At the RPBE level, CuPd5Se8 [C2/m] (slab: large) shows an OH adsorption energy minus OOH adsorption energy using the RPBE functional of -3.24 eV.